Calculated properties

Ti3C2As (P6_3/mmc), face: (0 0 1), rich: As by r2SCAN → surface energy of the lowest termination of (001) at the As-rich limit 0.85 J/m², work function of the lowest termination of (001) at the As-rich limit 5.60 eV